DFT results

A free-standing 0.66 nm thick (111) film of cubic Rh [Fm-3m, cubic] (thickness: 3 atomic layers, adsorbate: N (ordered, top side only), coverage: 8 atoms/nm²) was studied in DFT-r2SCAN (remark: magnetic here, unlike the bulk, perhaps spuriously; functionals differ widely on its moments; the adsorbed layer is unstable against desorbing as molecules), where its Fermi-level DOS normalized per conductor atom equals 1.29 states/(eV atom).
Within DFT-PBEsol, randomly placed Ir vacancies in IrAl [Pm-3m] (6.1 per 100 lattice sites, or 12% of the Ir sites) is found to have an electronic density of states at the Fermi energy, N(E_F) of 0.19 states/(eV atom).
Randomly placed Ni atoms on Si sites in NiSi [Pnma] (3.1 per 100 lattice sites, or 6% of the Si sites) was studied in LDA on PBEsol geometries (remark: a cell changed shape, which a film might not allow), where its electronic density of states at the Fermi energy, N(E_F) equals 0.31 states/(eV atom).
Randomly placed interstitial C atoms in cubic W [Im-3m, cubic] (12.0 defects per 100 lattice sites) was studied in DFT-PBEsol, where its electronic density of states at the Fermi energy, N(E_F) equals 0.54 states/(eV atom).
A free-standing 1.46 nm diameter [110] nanowire of cubic NiAl [Pm-3m, cubic] (58-atom Al29Ni29 repeat unit) was studied in RPBE on rescaled r2SCAN geometries (remark: a slightly lower magnetic state may exist), where its electronic density of states at the Fermi energy, N(E_F) equals 0.581 states/(eV atom).
A free-standing 1.18 nm thick (111) film of cubic Al3Sc [Pm-3m, cubic] (thickness: 5 atomic layers, adsorbate: Cl (ordered, top side only), coverage: 3.5 atoms/nm²) was studied in DFT-r2SCAN, where its Fermi-level DOS normalized per conductor atom equals 0.412 states/(eV atom).
A free-standing 1.13 nm thick (110) film of cubic CoSi2 [Fm-3m, cubic] (thickness: 6 atomic layers, adsorbate: F (ordered, top side only), coverage: 5 atoms/nm²) was studied in PBEsol on rescaled r2SCAN geometries, where its Fermi-level DOS normalized per conductor atom equals 0.419 states/(eV atom).
Within PBEsol on rescaled r2SCAN geometries, a free-standing 3.13 nm thick (100) film of cubic RuAl [Pm-3m, cubic] (21 atomic planes, top and bottom surfaces terminated by aluminum) is found to have an electronic density of states at the Fermi energy, N(E_F) of 0.711 states/(eV atom).